DFT results

rhombohedral Lu4Fe3C6 (R-3m) / DFT-PBE / volume per atom: 13.5 Å^3/atom